Calculated properties

## gaseous SeH(OSiMe3), name: hydrido(trimethylsiloxo)selenium
G0W0@ωB97X-D3(BJ)//ωB97X-D3(BJ) results
E_B of occupied level 7 (numbered from the HOMO, degenerate levels grouped): 13.7 eV
E_B of occupied level 8 (numbered from the HOMO, degenerate levels grouped): 14.2 eV
E_B of occupied level 9 (numbered from the HOMO, degenerate levels grouped): 14.4 eV
E_B of occupied level 10 (numbered from the HOMO, degenerate levels grouped): 14.6 eV
E_B of occupied level 11 (numbered from the HOMO, degenerate levels grouped): 15.0 eV
E_B of occupied level 12 (numbered from the HOMO, degenerate levels grouped): 16.5 eV

## the aqueous cleavage of the W-N bond of WO2(OH)-NHWO2OH (a cluster model of the oxidised surface of a nitride of W) by HF2⁻, 3 further explicit waters, etchant at 1 mol/L, a path on which the metal first binds the new group
PBE0-D3(BJ)/SMD//B3LYP-D4 results
remark: this method missed its lab check; the metal has fewer neighbors than in many solids, so may react far more easily than its film; the metal may hold too few waters; ωB97M-V's barriers on metals are below measured ones; forms with a further bridge, which can be much lower, were left out
Gibbs free energy barrier at 25 °C (largest rise from the reactants or any preceding minimum): 21.9 kJ mol⁻¹
log10(k_Eyring/s⁻¹) per bond at 25 °C with 1 mol/L etchant: 9.0

## GeO2/Ge(001) interface, O atom (bonded to 2 Ge at 1.74 to 1.75 Å with an angle of 135°; 2.6 Å from the defect's centre; 2.8 Å into the amorphous GeO2 from the interface) at an O vacancy (charge 0; 2.6 Å into the amorphous GeO2 from the interface) in a stack
PBEsol ΔSCF on HSE06 geometries results
remark: atoms' shifts narrowly missed their lab check; one small model of the interface
change in the same atom's O 1s binding energy on introducing the defect: 0.18 eV
O 1s binding-energy shift excluding final-state screening, vs. the same atom with no defect: 0.28 eV
contribution of final-state screening to the oxygen 1s XPS shift compared with the same atom without the defect: -0.10 eV

## dissociative electron attachment to gas-phase MoFCl5 yielding Cl⁻ and MoFCl4
CCSD(T)//ωB97X-D3(BJ) results
remark: not checked against measurements; some of this molecule's thresholds have a large triples correction
thermochemical onset at 0 K: -2.19 eV

## orthorhombic Hf0.5Zr0.5O2 between TiN(111) electrodes, Hf atom (bonded to 5 O at 2.01 to 2.20 Å and 1 Ti at 3.43 Å; 2.5 Å from the defect's centre; 2.8 Å into the orthorhombic Hf0.5Zr0.5O2 from the electrode's outer plane that the polarization points away from) at an O vacancy (1.4 Å outside the electrode's outer plane that the polarization points away from) in a stack
LAK ΔSCF on r²SCAN geometries results
remark: atoms' shifts narrowly missed their lab check; one small model of the interface; the stack's own moments are left out; without the defect, a final state screened by an electron from the metal, up to 1 eV under the poorly screened one; a final state screened by an electron from the metal, up to 1 eV under the poorly screened one; the frozen core made Hf's shifts 21% too large in test molecules
change in the same atom's Hf 4f binding energy on introducing the defect: -0.33 eV

## OH-modified Si(111) with one Si–OH bond at every surface Si atom, band of the torsion of OH bonded to Si (2 modes per cell) at the reacting site before the step O-H* + SiMe3(NMe2) → O-SiMe3* + HNMe2, 1.2 nm² cell
PBEsol results
remark: not checked against measurements; an idealized termination; less sure, as it couples to atoms that were held
out-of-plane IR intensity per cell: 0.1 km/mol

## I transfer to the surface (SiH2I2* → SiH2I* + I*) on the Si-terminated NiSi2(111) slab with a preadsorbed Cl layer of 7.8 atoms nm⁻², 1.15 nm² cell
harmonic transition-state theory on r²SCAN+rVV10//rev-vdW-DF2 results
remark: the same calculation in rev-vdW-DF2 missed its lab check on clean surfaces' barriers; the surface itself rearranges; the layer rearranges into a higher form than its reference, and a lower one may exist; the barrier may be too high, as the path starts above the reactants' lowest state
300 °C reverse rate constant per site at unit coverages, log10(k/s⁻¹): 3.3

## ZrO2:Sc,H (antipolar Pbca, Sc = 6.25% of cations, H = 3.12% of anions), stress-free, one quasi-random Zr30Sc2O62H2 cell
LDA results
remark: not checked against measurements
min(a_pc, b_pc, c_pc): 4.982 Å
length of the middle pseudocubic axis: 5.032 Å
pseudocubic long-axis length: 5.200 Å

## Ir (Fm-3m, no. 225), randomly distributed Pt_Ir substitutional defects, 25.0 per 100 lattice sites
PBEsol results
density ρ: 22.4 g/cc
volume change relative to the perfect crystal with the same number of lattice sites (uncertainty at least 0.5 percentage points): 1.7 %

## nucleophilic cleavage of the Si–O bond of SiF3–OHf(OH)3, a molecular model of hafnium silicate, by the F⁻ ion in water, 3 further explicit waters, etchant at 1 mol/L, associative path
ωB97M-V/SMD//B3LYP-D4 results
remark: this method missed its lab check; the metal has fewer neighbors than in many solids, so may react far more easily than its film; the metal may hold too few waters; forms with a further bridge, which can be much lower, were left out
Gibbs free energy barrier at 25 °C (largest rise from the reactants or any preceding minimum): 42.7 kJ mol⁻¹
log10(k_Eyring/s⁻¹) per bond at 25 °C with 1 mol/L etchant: 5.3

## heavily doped InGaZnO4 (R3m) in which 1.4×10²¹ vanadium atoms per cm³ replace 11.1% of the zinc atoms, crystal with Ga and Zn in separate layers, periodic array of neutral dopants, at the undoped r2SCAN lattice, no spin-orbit coupling
TASK on r²SCAN geometries results
remark: not checked against measurements
energy shift on doping of the lowest component of the split valence band maximum in the majority-spin channel: -0.199 eV
majority-spin spectral weight of the lowest VBM sublevel: 70 %
ΔE_VBM (doped − undoped, 2nd-lowest sublevel, maj. spin): 4.070 eV
host VBM character of the second-lowest VBM-derived majority-spin level: 15 %

## amorphous In-Ga-Zn-O (In:Ga:Zn = 2:1:1), Ga atom (with a share of the trapped electrons; neighbours O at 1.86, 1.91 and 1.91 Å; nearest metal Ga at 2.41 Å; 1.0 Å from the defect) at an O vacancy with one H 2.2 Å away (charge -1; as H on metal; the missing O was bonded to 1 In and 2 Ga; the metals nearest to the vacant site are Ga at 1.0 Å, Ga at 1.8 Å, In at 2.7 Å, In at 3.0 Å and Zn at 3.4 Å)
r2SCAN results
remark: not checked against measurements; a learned potential made the glass; metals trap two of the electrons, and in HSE06 such forms are almost never as stable as charge +1; without the cell's charged background, about 0.2 eV higher per unit of positive charge; with the core hole its sign may differ
Ga 1s BE shift (initial state only) vs. mean Ga BE of the defect-free film: -0.06 eV
change in the atom's initial-state Ga 1s binding energy on introducing the defect: 0.23 eV

## unmodified aluminum (111), ordered monolayer of the phosphonic acid C7H9O3P (R-PO(OH)2 → RPO3H* + ½ H2, R = benzyl), 3.63 molecules per nm², 1 per cell
rev-vdW-DF2 results
remark: this kind of calculation missed its lab check; such changes were mostly too negative; a thicker slab binds a little more weakly
work function change upon coating: -1.48 eV

## amorphous In-Ga-Zn-O (In:Ga:Zn = 1:3:6), O atom (of a hydroxyl; neighbours Ga at 1.93 Å (which has 4 O), Ga at 1.98 Å (4 O); H at 0.975 Å; 0.98 Å from the defect) at interstitial H (charge +1; as a hydroxyl; nearest metals Ga at 2.4 Å, Ga at 2.5 Å, Zn at 2.8 Å, In at 3.4 Å and Zn at 3.5 Å)
LAK on r²SCAN geometries results
remark: such values missed their lab check; a learned potential made the glass
¹⁷O C_Q: 6.77 MHz
η_Q: 0.87

## β-Ga2O3 (C2/m), C on O's site next to Mg on Ga's site, charge 0, spin 1/2, on the O site with 3 Ga at a mean 1.91 Å and the Ga site with 6 O at a mean 2.00 Å, about C1 symmetry, nucleus: O with 3 Ga at 1.82 to 2.00 Å, 2.74 Å from the atom with the most spin
HSE06 results
N_p↑ − N_p↓ in the atom's PAW sphere: 0.020 electrons

## AlN(0001) covered with H, reaction N2H4(g) + H* → N2H3* + H2(g) (exchange with a surface group; the molecule's H atom bonds to the surface group's H atom, and the rest of the molecule stays on the surface) at a surface Al atom, H on three top atoms in four, 1.00 nm² cell
r²SCAN+rVV10 results
H–H separation in the transition state (bond formed in the reaction): 0.82 Å
TS bond length of the scissile N-H bond: 1.80 Å
TS bond length of the scissile Al-H bond: 1.86 Å
lower bound on the imaginary frequency of the transition state: 228 1/cm

## reaction MoH(Cp)* → MoH* + (Cp)* on Si-terminated Mo5Si3(110)
rev-vdW-DF2 results
remark: this method puts whole depositions too far uphill
reaction energy at infinite separation of the adsorbed species: 2.45 eV

## C–H bond cleavage in adsorbed 1,3-cyclohexadiene to give cyclo[CH2CHCHCHCHCH]* and H* on Cu(111), chd: 1,3-cyclohexadiene
RPBE//rev-vdW-DF2 results
TS energy vs. gas-phase reactant: 1.60 eV

## gas-phase formation of Hf(OH)4 and CH3OH from Hf(CH3O)(OH)3 and H2O by protonolysis
CCSD(T)//ωB97X-D3(BJ) results
remark: the same calculation in ωB97M-V missed its lab check on transition metals' reaction enthalpies
ΔH of reaction at 298 K: 10.9 kJ mol⁻¹

## HCN on nitrogen-covered, Al-terminated θ-CuAl2(001) (N coverage 8.2 nm⁻²), 1.46 nm² cell
r²SCAN+rVV10//rev-vdW-DF2 results
remark: the same calculation in rev-vdW-DF2 missed its lab check on clean surfaces; the surface itself rearranges; the layer rearranges into a higher form than its reference, and a lower one may exist; the layer has a lower arrangement that the search missed; the search may have missed a lower arrangement of the layer; may include a further rebuilding of the surface
binding energy to the surface (negative if bound): -2.67 eV
change in adsorbate binding energy from the clean surface (positive = weakened, negative = strengthened): -0.95 eV

## gaseous Mo(CO)2(PF3), name: dicarbonyl(trifluorophosphine)molybdenum
G0W0@ωB97X-D3(BJ)//ωB97X-D3(BJ) results
remark: not checked against measurements
E_B of occupied level 1 (numbered from the HOMO, degenerate levels grouped): 8.2 eV
E_B of occupied level 2 (numbered from the HOMO, degenerate levels grouped): 8.5 eV
E_B of occupied level 3 (numbered from the HOMO, degenerate levels grouped): 12.6 eV
E_B of occupied level 4 (numbered from the HOMO, degenerate levels grouped): 14.3 eV
E_B of occupied level 5 (numbered from the HOMO, degenerate levels grouped): 14.8 eV
E_B of occupied level 6 (numbered from the HOMO, degenerate levels grouped): 14.9 eV

## GaAs, selenium-for-arsenic substitution neighboring a nitrogen-for-arsenic substitution (Se_As–N_As), charge +1, atom: Se with 4 Ga at 2.54 to 2.65 Å, part of the defect
r2SCAN results
ground-state Bader charge of Se: -0.74 e

## α-cristobalite SiO2 (101) with silanol number α_OH = 4.9 nm⁻² (single silanols), O atom (in C2H5Cl2HfO2; bonded to H, C and Hf) of the adsorbed product of the step O-HfCl3* + glycol → O-HfCl2(OCH2CH2OH)* + HCl (earlier: HfCl4 binds at O-H and loses Cl as HCl), coverage 0.61 per nm²
HSE06 ΔSCF on r²SCAN+rVV10 geometries results
remark: not checked against measurements; the product may have lower forms
core-level O 1s binding-energy shift (relative to O bonded to H and C in gaseous glycol, a mean over 2 such atoms): 1.38 eV

## amorphous indium gallium oxide with an atomic In:Ga ratio of 1:2, O atom (bonded to 1 In and 2 Ga; 2.84 Å from the defect) at an O vacancy (charge +2; the missing O was bonded to 3 Ga; nearest metals Ga at 1.9 Å, Ga at 2.2 Å, Ga at 2.6 Å, In at 2.8 Å and Ga at 3.1 Å)
LAK on r²SCAN geometries results
remark: such values missed their lab check; a learned potential made the glass; includes a lasting rearrangement of the glass; the sign means little, as η is near 1
¹⁷O C_Q: 4.84 MHz